Sc2HfPt3 in Immm was studied in DFT-r2SCAN, where its imaginary part of the dielectric constant due to interband transitions at 3 eV equals 9.2 and its imaginary part of the dielectric constant due to interband transitions at 5 eV equals 13.
Tm10S19 in P4_2/n, No. 86 was studied in DFT-r2SCAN, where its electron effective mass in the ab plane equals 0.32 m_e and its electron m* (∥ c) equals 0.66 m_e.
Within r²SCAN+U, FeCr2TiO6 in P1 is found to have a C45 of -2.8 GPa, a C46 of -19.8 GPa and a C56 of -4.5 GPa.
Within r²SCAN+rVV10, C6H16Cl2N12O in Cmc2_1, No. 36 is found to have a m_e*[010] of 2.6 m_e, an electron m* (∥ c) of 2.7 m_e and an electron m* (∥ a) of 3.9 m_e.
Within r²SCAN+rVV10, RaAl2Se4 in I422, No. 97 is found to have an Al 3p PDOS per atom integrated over occupied states of 1.7, a Se 4p PDOS per atom integrated over occupied states of 4.8 and a centroid of the occupied Se 4p PDOS (E_VBM = 0) of -1.54 eV.
Within r²SCAN+rVV10, BaTeS3 in Pnma, No. 62 is found to have a VB1–VB2 splitting of 0.00 eV.
Within DFT-r2SCAN, Na4PuMo4O16 in I4_1/a, No. 88 is found to have a C11 of 74.5 GPa, a C12 of 29.4 GPa, a C13 of 35.6 GPa, a C33 of 70.2 GPa, a C44 of 21.8 GPa and a C66 of 19.2 GPa.
Within r²SCAN+U, K4U3PuO12 in Im-3m is found to have a hull distance of 26 meV per atom and a mass per unit volume of 6.84 g cm⁻³.
CsPbI2Br in I4/mcm, No. 140 was studied in r²SCAN+rVV10, where its ΔH_f equals -1.2 eV/atom.
Within DFT-r2SCAN, ScHfNiRh in F-43m is found to have an atomic volume of 16 Å^3/atom.
PdCu5Si2 in Immm was studied in DFT-r2SCAN, where its avg. Bader vol. (Pd) equals 15.9 Å^3, its avg. Bader vol. (Cu) equals 11.5 Å^3 and its avg. Bader vol. (Si) equals 12.4 Å^3.
Within DFT-r2SCAN, La2Rh4PtSb3 in P-4m2, No. 115 is found to have a N(E_F) of 0.54 per eV per atom.